Calculated properties

Ag1 In1 S5 Zn3 [No. 1], at 2 GPa | r²SCAN+SOC | calculated smallest valence-to-conduction band gap at the same k-point 1.815 eV
Hg1 Mg4 S5 [No. 119] | PET-MAD-S 1.6+D3(BJ) (machine-learned potential) | Hill shear modulus 18.38 GPa | isotropic Young's modulus in the Voigt–Reuss–Hill (VRH) scheme 49.99 GPa | second-order elastic constant C11 90.22 GPa | second-order elastic constant C12 35.51 GPa | second-order elastic constant C13 53.13 GPa | second-order elastic constant C33 70.82 GPa
La1 O1 P1 Zn1 [No. 166] | mTASK | harmonic mean of the directional hole effective masses 0.424 m_e
BaSrCdP2 [Cmc21] | mBEEF | harmonic mean of the directional hole effective masses 0.421 m_e
Ca2 Mg1 Y1 [No. 99] | DFT (r2SCAN) | basal-plane resistivity scaling figure of merit (ρ0λ) 19.94 10⁻¹⁶ Ω m² | c-axis resistivity scaling figure of merit (ρ0λ) 17.23 10⁻¹⁶ Ω m²
Ca5 Mg1 [No. 189] | DFT (r2SCAN) | electron-phonon resistivity at 300 K 35 micro-ohm cm
HfPdAgAl [F-43m] | r²SCAN+rVV10 | ΔHf -0.5 eV atom⁻¹
As1 Ga4 P2 Sb1 [No. 156], +1% uniaxial strain along [1-100] | GFN1-xTB (tight binding) | frequency of the lowest Γ-point optical mode (negative values denote imaginary frequencies) 30.83 cm⁻¹
Ga2 Ge1 Se1 [No. 122], at 6 GPa | hybrid DFT (HSE06) | (V − V0)/V0 -8.146 %
LiZrSe2 [P-3m1], -1.5% uniaxial strain along [0001] | HSEsol | DOS near EF (about ±0.2 eV) 0.341 states/eV per atom | mean Fermi speed 6.127 10⁵ m/s | strain energy 1.199 meV per atom | tension-positive uniaxial stress -1.394 GPa
Be1 Ta1 [No. 63] | DFT (r2SCAN) | electron-phonon resistivity at 300 K 25 micro-ohm cm
Ge1 Mg2 O6 Si1 [No. 146] | DFT (PBEsol) | volumetric mass density 4.381 g cm⁻³ | mean nearest-neighbour (NN) spacing 1.853 Å | lattice constant a 4.860 Å | cell length c 13.64 Å | average bond length from Ge to its 6 closest atoms 1.908 Å | average bond length from Si to its 6 closest atoms 1.811 Å